Relaxed structures from a DFT study of Ir on Al's site in GaAlSb2 (P-4m2)

They can include metastable forms and reference structures, such as a clean host or a free molecule. Learned potentials proposed many of the starting structures, and made any amorphous part.

A periodic cell (Al11Ga12IrSb24), relaxed in r2SCAN+rVV10:
48
Lattice="-4.3383 -8.6766 -6.1288 4.3383 -8.6766 6.1288 -8.6766 4.3383 6.1288" pbc="T T T"
Ga -4.351 -8.638 -6.074
Al -6.686 -6.483 -3.028
Sb -2.158 -8.52 -1.685
Sb -2.19 -4.514 -1.686
Sb -2.164 -13.001 -1.506
Sb -6.518 -8.678 -1.55
Sb -6.555 -4.303 -1.497
Ga -4.304 -8.646 -0.079
Ga -4.311 -4.384 -0.074
Ga -8.651 -8.703 0.023
Ga -0.005 -13.036 0.06
Ga -8.69 -4.3 0.102
Sb -4.229 -2.189 1.449
Sb -4.347 -10.817 1.482
Sb -0.051 -10.819 1.497
Sb -8.628 -6.527 1.541
Sb -4.342 -6.519 1.507
Sb -0.013 -6.514 1.514
Sb 0.029 -2.199 1.461
Sb -0.11 -15.176 1.704
Sb -8.57 -2.172 1.737
Ir -10.855 -2.174 2.862
Al 2.121 -10.853 3.034
Al -10.826 -6.497 3.015
Al -2.11 -2.168 3.033
Al -6.485 -10.827 3.087
Al -2.205 -10.829 3.063
Al -6.476 -6.528 3.11
Al -2.18 -6.51 3.061
Al 2.155 -6.503 3.054
Al -6.307 -2.188 3.076
Sb -2.199 -8.677 4.624
Sb 2.161 -8.676 4.626
Sb -6.471 -4.342 4.619
Sb -2.165 -4.33 4.582
Sb -6.469 -0.017 4.612
Sb -6.504 -12.975 4.667
Sb -6.494 -8.695 4.678
Ga -8.715 -0.052 6.031
Ga -0.018 -8.664 6.126
Ga -8.709 -4.305 6.05
Ga -4.312 -4.339 6.144
Ga -0.013 -4.326 6.122
Ga -4.332 -8.713 6.231
Sb -0.108 -6.493 7.646
Sb -4.356 -6.496 7.688
Sb -4.324 -2.183 7.684
Al -2.217 -6.487 9.26

A periodic cell (Al11Ga12IrSb24, atomic moments summing to 1.2 μB), relaxed in r2SCAN+rVV10:
48
Lattice="-4.3383 -8.6766 -6.1288 4.3383 -8.6766 6.1288 -8.6766 4.3383 6.1288" pbc="T T T"
Al -6.488 -6.505 -3.068
Sb -2.171 -12.985 -1.526
Sb -6.504 -8.664 -1.52
Sb -2.173 -8.563 -1.537
Sb -2.178 -4.457 -1.534
Sb -6.507 -4.336 -1.519
Ga -4.331 -8.673 0.009
Ga -0.014 -8.67 -0.001
Ga -8.682 -4.324 -0.002
Ga -4.336 -4.343 0.003
Ga -0.009 -4.344 -0.006
Sb -4.333 -10.854 1.523
Sb -0.004 -10.864 1.512
Sb -8.678 -6.495 1.516
Sb -4.353 -6.506 1.537
Sb 0.004 -6.508 1.537
Sb -4.342 -2.163 1.525
Sb -0.018 -2.152 1.514
Sb 0.079 -15.18 1.582
Sb -8.749 -2.168 1.575
Al -10.852 -6.453 3.04
Al -2.163 -10.851 3.066
Al -6.505 -10.843 3.063
Al -6.52 -6.496 3.077
Al -2.175 -6.499 3.065
Al 2.17 -6.504 3.065
Ir -10.841 -2.169 3.063
Al -6.525 -2.169 3.058
Al -2.177 -2.157 3.073
Sb -6.504 -13.017 4.597
Sb -6.506 -8.677 4.601
Sb -2.164 -8.678 4.596
Sb 2.177 -8.705 4.605
Sb -6.516 -4.328 4.611
Sb -2.178 -4.333 4.604
Sb -6.514 0.002 4.6
Ga -8.665 -13 6.126
Ga -8.67 -8.691 6.124
Ga -4.336 -8.695 6.121
Ga 0.005 -8.683 6.124
Ga -4.346 -4.336 6.134
Ga -0.005 -4.337 6.123
Ga -4.344 0.004 6.122
Sb -4.33 -6.524 7.644
Sb 0.016 -6.511 7.643
Sb -4.339 -2.165 7.652
Al -6.504 -6.566 9.17
Al -2.158 -6.513 9.186

A periodic cell (Al11Ga12IrSb24, charge +2), relaxed in r2SCAN+rVV10 with forces of up to 0.14 eV/Å left:
48
Lattice="-4.3383 -8.6766 -6.1288 4.3383 -8.6766 6.1288 -8.6766 4.3383 6.1288" pbc="T T T"
Al -6.465 -6.485 -3.008
Ir -2.144 -6.5 -2.98
Sb -2.188 -8.655 -1.603
Sb -2.192 -4.364 -1.592
Sb -2.134 -13.021 -1.482
Sb -6.513 -8.674 -1.529
Sb -6.537 -4.293 -1.49
Ga -4.322 -13.002 -0.004
Ga -4.353 -8.661 -0.012
Ga -12.965 -4.357 0
Ga -8.733 -4.355 0.005
Ga -4.355 -4.343 -0.013
Sb -4.306 -10.837 1.505
Sb 0.001 -10.833 1.527
Sb -8.674 -6.517 1.511
Sb -4.325 -6.503 1.511
Sb -0.013 -6.523 1.526
Sb -4.38 -2.172 1.525
Sb -0.044 -2.184 1.503
Sb 0.163 -15.188 1.631
Sb -8.828 -2.154 1.589
Al -6.491 -10.82 3.034
Al -10.86 -6.558 3
Al -6.504 -6.49 3.046
Al -2.164 -10.817 3.077
Al -2.175 -6.499 3.075
Al -6.555 -2.18 3.098
Al -2.202 -2.171 3.067
Sb -6.506 -12.993 4.573
Sb -6.491 -8.667 4.588
Sb -2.163 -8.668 4.632
Sb -6.494 -4.351 4.617
Sb -2.149 -4.333 4.604
Sb -6.508 0.011 4.598
Sb 2.184 -8.655 4.657
Ga -8.613 -8.658 6.141
Ga 0.006 -8.68 6.147
Ga -4.354 -8.643 6.122
Ga -8.686 -4.324 6.084
Ga -4.311 -4.322 6.121
Ga -8.681 -0.038 6.089
Ga -4.343 -0.016 6.118
Sb 0.067 -6.495 7.642
Sb -4.294 -6.495 7.651
Sb -4.337 -2.167 7.652
Al -6.476 -6.447 9.146
Al -2.112 -6.509 9.181
Al -6.505 -2.162 9.179

A periodic cell (Al11Ga12IrSb24, charge -2), relaxed in r2SCAN+rVV10:
48
Lattice="-4.3383 -8.6766 -6.1288 4.3383 -8.6766 6.1288 -8.6766 4.3383 6.1288" pbc="T T T"
Al -6.487 -6.522 -3.103
Sb -2.187 -12.947 -1.559
Sb -6.467 -8.649 -1.49
Sb -2.122 -8.43 -1.533
Sb -2.179 -4.58 -1.523
Sb -6.439 -4.371 -1.528
Ga 0.006 -17.305 0.014
Ga -0.039 -13.073 0.002
Ga -4.337 -13.01 0.005
Ga -8.67 -8.658 0.002
Ga -4.253 -8.671 0.021
Ga -0.024 -8.686 0.037
Ga -8.605 -4.297 -0.007
Ga -4.279 -4.325 0.043
Ga -0.045 -4.313 0.013
Sb -4.323 -10.863 1.549
Sb 0.019 -10.898 1.51
Sb -8.658 -6.479 1.53
Sb 0.041 -6.495 1.541
Sb 0.032 -2.122 1.533
Sb 0.055 -15.178 1.58
Sb -4.345 -6.503 1.568
Sb -8.7 -2.197 1.59
Sb -4.295 -2.132 1.56
Ir -10.836 -2.163 2.973
Al -6.496 -2.151 3.045
Al 2.167 -11.005 3.08
Al -6.493 -10.866 3.089
Al -2.132 -10.88 3.071
Al -6.507 -6.509 3.111
Al -2.143 -6.497 3.064
Al 2.177 -6.508 3.093
Al -10.82 -6.354 3.087
Al -2.126 -2.13 3.092
Sb -6.482 -13.037 4.628
Sb -6.512 -8.697 4.629
Sb -2.15 -8.681 4.58
Sb 2.198 -8.747 4.58
Sb -6.526 -4.314 4.618
Sb -2.174 -4.328 4.612
Sb -6.523 0.003 4.622
Ga -4.309 -8.757 6.134
Ga 0.022 -8.684 6.116
Ga -4.359 -4.346 6.144
Sb -4.351 -6.551 7.64
Sb -0.012 -6.516 7.648
Sb -4.327 -2.165 7.666
Al -2.186 -6.516 9.194

A periodic cell (Al11Ga12IrSb24, charge -2, atomic moments summing to 1.2 μB), relaxed in r2SCAN+rVV10:
48
Lattice="-4.3383 -8.6766 -6.1288 4.3383 -8.6766 6.1288 -8.6766 4.3383 6.1288" pbc="T T T"
Al -6.572 -6.505 -3.081
Al -2.161 -10.792 -3.037
Sb -2.152 -8.52 -1.642
Sb -2.162 -4.493 -1.646
Sb -2.182 -12.999 -1.532
Sb -6.492 -8.661 -1.516
Sb -6.492 -4.347 -1.52
Ga -0.031 -17.306 0.039
Ga -0.029 -13.077 0.039
Ga -8.669 -8.66 0.007
Ga -4.262 -8.68 -0.037
Ga -0.065 -8.693 -0.033
Ga -4.264 -4.339 -0.046
Ga -0.068 -4.319 -0.038
Ga -8.643 -4.289 0.052
Sb -4.348 -10.851 1.523
Sb -0.014 -10.871 1.509
Sb -8.661 -6.499 1.545
Sb -4.341 -6.507 1.51
Sb 0.007 -6.504 1.488
Sb -4.276 -2.161 1.504
Sb 0.034 -2.154 1.514
Sb -0.023 -15.193 1.616
Sb -8.648 -2.174 1.645
Ir -10.853 -2.167 2.918
Al -2.158 -6.503 3.04
Al -6.503 -10.851 3.095
Al -2.17 -10.864 3.064
Al 2.126 -10.892 3.091
Al -6.488 -6.517 3.094
Al 2.147 -6.501 3.059
Al -6.424 -2.159 3.055
Al -2.128 -2.141 3.061
Sb -6.506 -8.688 4.649
Sb -2.176 -8.674 4.583
Sb 2.159 -8.683 4.589
Sb -6.513 -4.326 4.612
Sb -2.179 -4.331 4.589
Sb -6.512 -0.001 4.618
Sb -6.507 -13.008 4.657
Ga -0.007 -8.67 6.119
Ga -4.346 -4.347 6.142
Ga -0.015 -4.341 6.127
Ga -4.316 -8.735 6.184
Sb -4.377 -6.517 7.669
Sb -0.072 -6.508 7.655
Sb -4.335 -2.165 7.664
Al -2.218 -6.494 9.229

A periodic cell (Al11Ga12IrSb24, charge -4), relaxed in r2SCAN+rVV10 with forces of up to 0.14 eV/Å left:
48
Lattice="-4.3383 -8.6766 -6.1288 4.3383 -8.6766 6.1288 -8.6766 4.3383 6.1288" pbc="T T T"
Al -6.432 -6.527 -3.155
Al -2.212 -10.78 -2.985
Sb -2.237 -13.022 -1.569
Sb -2.163 -8.535 -1.606
Sb -2.144 -4.478 -1.632
Sb -6.428 -4.394 -1.553
Sb -6.481 -8.631 -1.491
Ga -0.073 -13.156 -0.011
Ga -4.244 -8.725 0
Ga -0.093 -8.748 -0.013
Ga -8.69 -8.621 0.001
Ga -8.591 -4.264 0.015
Ga -4.223 -4.292 -0.035
Ga -0.097 -4.229 -0.002
Sb 0.015 -6.486 1.406
Sb -0.011 -10.952 1.483
Sb -4.348 -6.491 1.486
Sb -4.341 -2.124 1.55
Sb 0 -2.072 1.549
Sb 0.163 -15.221 1.574
Sb -4.371 -10.9 1.562
Sb -8.719 -6.464 1.559
Sb -8.791 -2.166 1.606
Al -2.146 -10.902 3.049
Al -2.133 -6.485 2.988
Al 2.117 -6.5 3.015
Ir -10.835 -2.176 3.041
Al -6.553 -2.119 3.027
Al -6.527 -10.882 3.122
Al 2.084 -10.912 3.112
Al -6.507 -6.513 3.067
Al -2.167 -2.105 3.084
Sb -2.15 -8.662 4.511
Sb 2.1 -8.678 4.525
Sb -6.52 -8.678 4.628
Sb -6.562 -4.309 4.583
Sb -2.207 -4.331 4.582
Sb -6.554 0.028 4.621
Sb -6.517 -13.046 4.671
Ga -4.286 -8.754 6.134
Ga -0.022 -8.664 6.107
Ga 4.244 -8.593 6.116
Ga -4.394 -4.362 6.127
Ga -0.04 -4.366 6.132
Sb -4.338 -2.16 7.643
Sb -4.421 -6.541 7.658
Sb -0.04 -6.525 7.674
Al -2.232 -6.488 9.195

A periodic cell (Al11Ga12IrSb24, charge -3, atomic moments summing to 0.6 μB), relaxed in r2SCAN+rVV10 with forces of up to 0.19 eV/Å left:
48
Lattice="-4.3383 -8.6766 -6.1288 4.3383 -8.6766 6.1288 -8.6766 4.3383 6.1288" pbc="T T T"
Al -6.452 -6.528 -3.125
Al -2.158 -10.723 -2.997
Sb -2.196 -12.978 -1.556
Sb -2.132 -8.47 -1.562
Sb -2.141 -4.54 -1.57
Sb -6.461 -8.641 -1.482
Sb -6.424 -4.388 -1.531
Ga -0.026 -17.29 0.013
Ga -0.045 -13.109 0.011
Ga -4.234 -8.707 0.019
Ga -0.049 -8.71 0.019
Ga -8.671 -8.644 0.005
Ga -8.588 -4.284 0.014
Ga -4.236 -4.303 0.005
Ga -0.061 -4.268 0.019
Sb 0.022 -10.918 1.507
Sb -4.336 -6.496 1.528
Sb 0.042 -6.488 1.489
Sb 0.119 -15.2 1.586
Sb -4.339 -10.887 1.569
Sb -8.674 -6.477 1.552
Sb -8.731 -2.18 1.602
Sb -4.3 -2.127 1.562
Sb 0.038 -2.096 1.553
Al -2.131 -6.491 3.033
Ir -10.822 -2.169 3
Al -6.509 -2.138 3.042
Al 2.141 -10.966 3.115
Al -6.503 -10.878 3.117
Al -2.127 -10.892 3.07
Al -6.492 -6.514 3.098
Al 2.161 -6.503 3.07
Al -2.128 -2.118 3.096
Sb -6.505 -8.691 4.639
Sb -2.136 -8.67 4.556
Sb 2.173 -8.714 4.562
Sb -6.531 -4.313 4.61
Sb -2.178 -4.33 4.606
Sb -6.532 0.009 4.631
Sb -6.487 -13.047 4.659
Ga -4.284 -8.755 6.141
Ga 0.019 -8.675 6.116
Ga -4.362 -4.359 6.145
Ga -0.006 -4.35 6.139
Sb -4.374 -6.55 7.661
Sb -0.017 -6.522 7.667
Sb -4.324 -2.164 7.661
Al -2.198 -6.51 9.204

A periodic cell (Al11Ga12IrSb24, charge -1, atomic moments summing to 0.6 μB), relaxed in r2SCAN+rVV10:
48
Lattice="-4.3383 -8.6766 -6.1288 4.3383 -8.6766 6.1288 -8.6766 4.3383 6.1288" pbc="T T T"
Al -6.607 -6.496 -3.064
Sb -2.152 -8.465 -1.598
Sb -2.18 -4.542 -1.626
Sb -2.187 -12.964 -1.538
Sb -6.504 -8.658 -1.52
Sb -6.522 -4.331 -1.508
Ga -0.046 -4.352 -0.052
Ga -0.018 -17.304 0.037
Ga -0.036 -13.038 0.024
Ga -8.666 -8.664 0.021
Ga -4.29 -8.661 -0.028
Ga -0.039 -8.661 -0.017
Ga -4.301 -4.364 -0.039
Ga -8.666 -4.281 0.066
Sb -0.024 -10.85 1.507
Sb -4.346 -10.836 1.519
Sb -8.651 -6.489 1.549
Sb -4.356 -6.507 1.533
Sb 0.01 -6.497 1.524
Sb -4.261 -2.17 1.486
Sb 0.019 -2.159 1.492
Sb -0.063 -15.156 1.624
Sb -8.634 -2.147 1.668
Ir -10.87 -2.173 2.898
Al 2.136 -10.918 3.055
Al -6.496 -10.835 3.097
Al -2.178 -10.848 3.067
Al -6.494 -6.512 3.119
Al -2.169 -6.494 3.053
Al 2.158 -6.495 3.072
Al -10.84 -6.414 3.055
Al -6.396 -2.165 3.058
Al -2.128 -2.148 3.062
Sb -2.177 -8.666 4.591
Sb 2.171 -8.7 4.601
Sb -6.504 -4.319 4.624
Sb -2.179 -4.326 4.599
Sb -6.493 -0.002 4.617
Sb -6.505 -12.994 4.656
Sb -6.505 -8.686 4.665
Ga -0.005 -8.67 6.116
Ga -0.014 -4.325 6.127
Ga -4.312 -8.713 6.182
Ga -4.342 -4.332 6.15
Sb -0.074 -6.502 7.645
Sb -4.357 -6.509 7.671
Sb -4.331 -2.161 7.679
Al -2.208 -6.492 9.236

A periodic cell (Al11Ga12IrSb24, charge -1, atomic moments summing to 1.8 μB), relaxed in r2SCAN+rVV10:
48
Lattice="-4.3383 -8.6766 -6.1288 4.3383 -8.6766 6.1288 -8.6766 4.3383 6.1288" pbc="T T T"
Al -2.177 -10.84 -3.059
Al -6.472 -6.505 -3.078
Ir -2.162 -6.505 -3.035
Sb -2.177 -8.627 -1.578
Sb -2.169 -4.388 -1.579
Sb -2.174 -13.019 -1.522
Sb -6.501 -8.665 -1.523
Sb -6.498 -4.342 -1.522
Ga -0.002 -17.324 0.015
Ga 0.001 -13.051 0.015
Ga -8.676 -8.664 -0.003
Ga -4.313 -8.688 -0.007
Ga -0.04 -8.692 -0.019
Ga -8.665 -4.308 0.022
Ga -4.305 -4.331 -0.017
Ga -0.033 -4.316 -0.02
Sb -4.342 -10.858 1.527
Sb 0 -10.866 1.516
Sb -8.681 -6.498 1.526
Sb -4.34 -6.506 1.51
Sb -0.003 -6.503 1.496
Sb -4.346 -2.163 1.525
Sb -0.004 -2.153 1.521
Sb 0.101 -15.19 1.584
Sb -8.759 -2.167 1.586
Al -2.166 -6.502 3.05
Al 2.154 -6.505 3.05
Al -2.163 -10.856 3.066
Al 2.162 -10.851 3.067
Al -6.506 -10.847 3.08
Al -6.505 -6.503 3.066
Al -6.53 -2.164 3.058
Al -2.173 -2.153 3.066
Sb -6.503 -13.017 4.616
Sb -6.504 -8.671 4.609
Sb -2.17 -8.673 4.591
Sb 2.168 -8.672 4.603
Sb -6.519 -4.332 4.606
Sb -2.177 -4.333 4.595
Sb -6.516 0.003 4.605
Ga -4.33 -8.706 6.148
Ga -0.003 -8.678 6.125
Ga -4.346 -4.34 6.133
Ga -0.009 -4.347 6.128
Sb -4.34 -6.514 7.652
Sb 0.008 -6.515 7.654
Sb -4.334 -2.164 7.652
Al -2.168 -6.504 9.199

A periodic cell (Al11Ga12IrSb24, charge +1, atomic moments summing to 0.6 μB), relaxed in r2SCAN+rVV10:
48
Lattice="-4.3383 -8.6766 -6.1288 4.3383 -8.6766 6.1288 -8.6766 4.3383 6.1288" pbc="T T T"
Ga -4.324 -8.658 -6.098
Al -6.572 -6.48 -3.026
Sb -2.178 -8.605 -1.619
Sb -2.197 -4.413 -1.613
Sb -2.157 -13.009 -1.497
Sb -6.52 -8.672 -1.545
Sb -6.547 -4.295 -1.498
Ga -4.341 -12.998 -0.001
Ga -4.346 -8.646 -0.038
Ga -4.35 -4.356 -0.03
Ga -8.711 -4.327 0.049
Sb -4.335 -10.82 1.497
Sb -0.029 -10.822 1.518
Sb -8.655 -6.518 1.524
Sb -4.339 -6.507 1.516
Sb -0.019 -6.511 1.519
Sb -4.308 -2.173 1.494
Sb -0.01 -2.182 1.488
Sb 0.025 -15.164 1.655
Sb -8.693 -2.166 1.66
Al -10.844 -6.527 3.007
Ir -10.843 -2.165 3.039
Al -6.493 -10.821 3.067
Al -2.192 -10.817 3.071
Al -6.497 -6.504 3.082
Al -2.181 -6.503 3.071
Al 2.158 -6.5 3.051
Al -6.435 -2.181 3.087
Al -2.159 -2.17 3.054
Sb -6.508 -12.981 4.626
Sb -6.488 -8.675 4.633
Sb -2.193 -8.67 4.634
Sb 2.164 -8.657 4.649
Sb -6.485 -4.341 4.621
Sb -2.161 -4.331 4.597
Sb -6.491 0 4.607
Ga -0.019 -8.664 6.142
Ga -8.694 -4.313 6.076
Ga -4.314 -4.328 6.139
Ga -8.694 -0.032 6.069
Ga -4.33 -0.018 6.135
Ga -8.65 -8.659 6.153
Ga -4.35 -8.67 6.19
Sb -4.327 -6.489 7.679
Sb -0.024 -6.488 7.651
Sb -4.333 -2.171 7.671
Al -6.521 -6.469 9.159
Al -2.167 -6.492 9.228

A periodic cell (Al11Ga12IrSb24, charge -1, atomic moments summing to 0.6 μB), relaxed in r2SCAN+rVV10:
48
Lattice="-4.3383 -8.6766 -6.1288 4.3383 -8.6766 6.1288 -8.6766 4.3383 6.1288" pbc="T T T"
Al -6.511 -6.502 -3.078
Ir -2.315 -6.538 -3.108
Sb -2.211 -12.952 -1.565
Sb -6.474 -8.658 -1.512
Sb -2.073 -8.494 -1.507
Sb -2.146 -4.547 -1.531
Sb -6.507 -4.35 -1.497
Ga -0.058 -13.011 -0.041
Ga -8.662 -8.673 0.003
Ga -4.266 -8.658 -0.003
Ga -4.304 -4.35 0.004
Ga -8.675 -4.298 0.048
Ga -0.021 -4.339 0.024
Ga 0.02 -8.692 0.066
Sb -0.016 -15.144 1.494
Sb 0.001 -10.894 1.538
Sb -4.325 -10.845 1.525
Sb -8.665 -6.502 1.535
Sb -4.328 -2.167 1.535
Sb 0.007 -2.131 1.524
Sb -4.346 -6.506 1.555
Sb 0.022 -6.507 1.565
Sb -8.794 -2.195 1.682
Al 2.166 -10.974 3.078
Al -2.163 -10.866 3.086
Al -6.494 -10.847 3.077
Al -6.507 -6.511 3.103
Al -2.167 -6.514 3.086
Al 2.176 -6.505 3.086
Al -10.838 -6.383 3.067
Al -6.518 -2.178 3.062
Al -2.157 -2.148 3.077
Sb -6.501 -13.017 4.621
Sb -6.514 -8.689 4.631
Sb -2.189 -8.692 4.622
Sb 2.163 -8.732 4.584
Sb -6.506 -4.335 4.633
Sb -2.173 -4.332 4.608
Sb -6.509 -0.012 4.624
Ga 0 -8.688 6.128
Ga 4.32 -8.653 6.121
Ga -4.338 -4.351 6.146
Ga -0.008 -4.337 6.137
Ga -4.352 -8.758 6.188
Sb -4.35 -6.539 7.66
Sb -0.021 -6.516 7.656
Sb -4.329 -2.173 7.665
Al -2.186 -6.519 9.212

A periodic cell (Al23Ga24IrSb48, charge -1, atomic moments summing to 0.6 μB), relaxed in r2SCAN+rVV10:
96
Lattice="8.6766 0 -12.2576 4.3383 13.0149 -6.1288 8.6766 4.3383 12.2576" pbc="T T T"
Al 10.845 6.48 -15.275
Al 10.87 10.847 -15.313
Sb 15.244 13.156 -13.963
Sb 10.843 8.676 -13.764
Sb 10.833 13.025 -13.783
Ga 13.081 13.08 -12.362
Ga 8.648 0.056 -12.21
Ga 8.645 4.298 -12.206
Ga 8.672 8.672 -12.242
Ga 13.018 8.671 -12.248
Ga 8.678 13.014 -12.242
Sb 13.038 10.888 -10.793
Sb 17.353 15.191 -10.761
Sb 8.664 6.503 -10.723
Sb 12.991 6.502 -10.715
Sb 8.669 10.849 -10.715
Sb 8.598 2.168 -10.609
Ir 10.82 2.157 -9.368
Al 6.499 6.498 -9.18
Al 10.825 6.46 -9.176
Al 15.186 10.84 -9.215
Al 10.87 10.856 -9.219
Al 15.19 15.171 -9.216
Al 6.508 10.866 -9.149
Sb 10.835 4.17 -7.791
Sb 10.85 8.667 -7.679
Sb 15.18 8.678 -7.658
Sb 10.851 13.016 -7.657
Sb 15.199 13.005 -7.659
Sb 6.495 4.333 -7.643
Sb 6.504 8.673 -7.637
Sb 6.502 13.035 -7.591
Ga 8.721 4.339 -6.19
Ga 12.946 4.327 -6.197
Ga 4.335 4.341 -6.115
Ga 4.335 8.672 -6.109
Ga 8.687 8.661 -6.13
Ga 13.005 8.672 -6.139
Ga 8.696 13.047 -6.085
Ga 13.028 13.009 -6.144
Ga 17.36 13.006 -6.12
Sb 4.332 2.174 -4.587
Sb 8.686 2.189 -4.634
Sb 4.33 6.506 -4.576
Sb 8.668 6.486 -4.61
Sb 13.009 6.499 -4.633
Sb 8.689 10.834 -4.622
Sb 13.015 10.847 -4.612
Sb 17.36 10.843 -4.582
Sb 4.348 10.859 -4.609
Sb 13.092 15.19 -4.628
Sb 17.384 15.186 -4.601
Al 6.524 2.163 -3.071
Al 10.847 6.505 -3.085
Al 15.163 6.5 -3.075
Al 15.178 10.833 -3.059
Al 6.524 10.872 -3.081
Al 10.846 10.851 -3.069
Al 15.226 15.183 -3.059
Al 2.167 2.164 -3.032
Al 6.505 6.491 -3.039
Al 10.97 15.178 -3.049
Sb 2.157 4.312 -1.458
Sb 6.471 4.306 -1.484
Sb 10.843 4.332 -1.546
Sb 15.178 4.336 -1.53
Sb 6.499 8.691 -1.527
Sb 10.832 8.677 -1.537
Sb 15.17 8.662 -1.518
Sb 10.882 13.013 -1.512
Sb 15.186 13.011 -1.518
Ga 8.654 13.041 -0.067
Ga 8.682 4.342 -0.016
Ga 13.005 4.33 -0.014
Ga 8.667 8.679 -0.008
Ga 12.991 8.675 -0.011
Ga 13.028 13.012 0.022
Ga 4.309 4.259 0.112
Sb 8.641 6.512 1.518
Sb 12.925 6.505 1.504
Sb 13.012 10.84 1.532
Sb 8.67 10.868 1.493
Sb 13.022 15.189 1.55
Sb 4.391 2.089 1.714
Al 6.486 6.493 3.071
Al 10.793 6.503 3.068
Al 15.06 6.514 3.06
Al 10.832 10.845 3.054
Al 10.827 15.178 3.06
Sb 6.506 4.331 4.619
Sb 10.843 4.339 4.619
Sb 10.836 8.68 4.61
Sb 10.849 13.011 4.609
Ga 8.671 4.337 6.143
Ga 8.67 8.675 6.137
Sb 8.679 6.511 7.669

A periodic cell (Al23Ga24IrSb48, charge +1, atomic moments summing to 0.6 μB), relaxed in r2SCAN+rVV10:
96
Lattice="8.6766 0 -12.2576 4.3383 13.0149 -6.1288 8.6766 4.3383 12.2576" pbc="T T T"
Sb 15.206 13.083 -13.889
Sb 10.84 8.679 -13.786
Sb 10.837 13.014 -13.783
Ga 13.008 8.677 -12.271
Ga 13.024 13.066 -12.306
Ga 8.697 4.343 -12.241
Sb 8.658 6.53 -10.751
Sb 13.037 10.864 -10.78
Sb 13.012 6.5 -10.733
Sb 8.673 10.855 -10.741
Sb 17.362 15.199 -10.735
Sb 8.817 2.182 -10.635
Al 6.544 2.18 -9.161
Ir 10.897 2.208 -9.159
Al 10.825 6.514 -9.227
Al 10.86 10.849 -9.234
Al 15.184 10.85 -9.211
Al 15.19 15.181 -9.199
Sb 10.77 4.299 -7.696
Sb 6.507 8.678 -7.655
Sb 10.85 8.675 -7.675
Sb 15.178 8.677 -7.675
Sb 6.517 13.009 -7.665
Sb 10.871 13.009 -7.679
Sb 15.192 13.014 -7.662
Sb 6.476 4.356 -7.647
Ga 12.984 4.317 -6.166
Ga 8.694 12.979 -6.168
Ga 8.619 4.362 -6.114
Ga 8.681 8.668 -6.143
Ga 13.015 8.672 -6.15
Ga 13.029 13.006 -6.139
Ga 17.354 13.014 -6.13
Sb 4.324 2.184 -4.617
Sb 8.683 2.187 -4.617
Sb 4.33 6.523 -4.603
Sb 8.664 6.515 -4.592
Sb 12.999 6.502 -4.632
Sb 4.338 10.849 -4.604
Sb 8.696 10.834 -4.623
Sb 13.025 10.836 -4.614
Sb 17.348 10.845 -4.614
Sb 12.982 15.183 -4.625
Sb 17.339 15.186 -4.608
Al 6.496 2.169 -3.079
Al 10.847 6.495 -3.072
Al 15.171 6.489 -3.079
Al 6.519 10.835 -3.094
Al 10.858 10.829 -3.074
Al 15.194 10.829 -3.06
Al 19.51 10.851 -3.069
Al 10.815 15.168 -3.058
Al 15.158 15.183 -3.076
Al 19.515 15.186 -3.072
Al 6.484 6.503 -3.049
Sb 2.158 4.334 -1.538
Sb 6.483 4.317 -1.507
Sb 10.85 4.334 -1.525
Sb 15.213 4.354 -1.495
Sb 6.51 8.678 -1.516
Sb 10.853 8.665 -1.53
Sb 15.189 8.651 -1.511
Sb 10.859 13.001 -1.532
Sb 15.172 13.014 -1.539
Ga 0.052 0.018 0.034
Ga 4.287 4.321 0.024
Ga 8.674 4.337 -0.012
Ga 13.026 4.337 -0.002
Ga 8.687 8.67 -0.007
Ga 13.019 8.672 -0.001
Ga 8.694 13.048 -0.025
Ga 13.021 13.014 0
Ga 17.34 13.038 -0.024
Sb 4.237 2.096 1.547
Sb 8.695 6.505 1.518
Sb 13.056 6.51 1.521
Sb 13.006 10.849 1.515
Sb 8.665 10.862 1.491
Sb 13.01 15.187 1.516
Al 10.835 10.861 3.046
Al 6.516 6.501 3.051
Al 10.871 6.504 3.061
Al 15.171 10.852 3.056
Al 10.861 15.197 3.078
Al 15.179 15.178 3.055
Sb 6.484 4.331 4.588
Sb 10.833 4.336 4.597
Sb 10.822 8.685 4.586
Sb 10.844 13.021 4.603
Ga 8.663 4.333 6.118
Ga 12.998 4.346 6.127
Ga 8.662 8.675 6.116
Ga 12.974 8.697 6.127
Ga 13.014 13.018 6.121
Sb 8.661 6.508 7.638
Al 10.831 6.498 9.181
